Calculated properties

| Crystal | Symmetry | System | Theory | Remark | Result |
|---|---|---|---|---|---|
| perovskite-type BRh$_{3}$Sc | - | - | PBEsol | - | density of states within about 0.4 eV of the Fermi energy 0.538 states/eV per atom |
| RuNiGe2 | P21 | (001) surface, 4.7 Å film | revPBE | doubtful: it includes the strain energy of another functional's geometry | surface energy per unit area 0.96 J/m2 |
| ordered AlP$_{0.5}$As$_{0.5}$ | #160 | - | TPSS | - | average electron effective mass 0.32 m₀ |
| CaC2-type C$_{2}$La (001) surface | - | film thickness 6.6 Å | PBE | - | WF 3.98 eV |